Computed values

## (100)-oriented Si (2×1 reconstruction, starting termination of one H per dimer atom, subsequent HF uptake of 3.4 nm⁻²), recoil ejection of H from the surface, PKA: H with 1 H–Si bond to the surface, depth from topmost atom: 1.92 Å, E_PKA = 3.707 eV, direction: outward normal, cell: 1.18 nm², temperature: 0 K, one trajectory
r2SCAN molecular dynamics results
attractive force drawing H back to the surface after 2.14 fs: 2.95 eV/Å
attractive force drawing H back to the surface after 4.95 fs: 2.43 eV/Å
attractive force drawing H back to the surface after 9.2 fs: 0.79 eV/Å
attractive force drawing H back to the surface after 15.29 fs: 0.31 eV/Å
attractive force drawing H back to the surface after 23.26 fs: 0.12 eV/Å